{"compound": "KCuH3", "space_group": "I4/mmm", "method": "HSEsol", "computed direct band gap [eV]": 1.568, "directional harmonic mean hole mass ⟨1/m_h*⟩⁻¹ [m_e]": 0.347}
{"compound": "W2Re2S5Te3", "space_group": "P3m1", "system": "+2% biaxial strain in the (0001) plane, other dimensions held", "method": "r2SCAN+D3(BJ)", "mean nearest-neighbor separation [Å]": 2.518, "distance from tellurium to the closest atom in its first coordination shell [Å]": 2.700, "longest Te–neighbour distance in the first coordination sphere [Å]": 2.768}
{"compound": "AgSn", "space_group": "P63/mmc", "method": "LDA", "E_f [eV atom⁻¹]": 0.04}
{"compound": "Cs2SiS3", "space_group": "No. 12", "system": "uniaxially strained by +3% along [100]", "method": "r2SCAN+rVV10", "computed direct band gap [eV]": 3.365}